Compound  Case  Method  Remark  E_z in the film (+z along the out-of-plane polarization) [MV/cm]
polar Pca2_1 Hf0.5Zr0.5O2(001) slab between the (110) faces of two tungsten electrodes shorted together  single-domain ordered alloy film of 8 cation planes, atomically sharp contacts to bcc tungsten strained to match it, P with respect to cubic fluorite, 1/6 additional oxygen per outermost cation at the upper contact, polarized toward the lower contact  TASK on r2SCAN+rVV10 geometries  not checked against measurements  2.7
ferroelectric Pca2_1 ZrO2(001) film sandwiched between Ti-terminated TiN(111) electrodes under short-circuit conditions  8 cation planes thick, rock-salt TiN strained to fit the film, abrupt single-domain model, polarization counted from cubic fluorite, with 1/2 O removed for each outermost cation at its top interface, polarized away from the top interface  RPBE on r2SCAN+rVV10 geometries  not checked against measurements  -1.0
a shorted capacitor of polar (Pca21) HfO2 (111) between Ru(0001) electrodes  6 cation planes thick, hcp Ru strained to fit the film, abrupt single-domain model, polarization counted from cubic fluorite, with 1 O removed for each outermost cation at its top interface, polarized toward the top interface  PBEsol on r2SCAN+rVV10 geometries  not checked against measurements  -2.1